Simulation summary

| formula | system | functional | result |
|---|---|---|---|
| gaseous TaF4I | - | PBE0-D3(BJ) | shortest center-to-ligand Ta-F distance 1.841 Å; max. Ta-F bond length (central atom to ligand) 1.871 Å; Ta-I bond length (central atom to ligand) 2.630 Å; IAO net atomic charge on the central tantalum atom 1.97 e; atoms-in-molecules (AIM) charge of the central Ta atom 3.00 e |
| gaseous TaF4(hmds) | hmds: bis(trimethylsilyl)amido | PBE0-D3(BJ) | shortest center-to-ligand Ta-F distance 1.867 Å; max. Ta-F bond length (central atom to ligand) 1.891 Å; Ta-N bond length (central atom to ligand) 1.916 Å; IAO net atomic charge on the central tantalum atom 2.08 e; atoms-in-molecules (AIM) charge of the central Ta atom 3.10 e |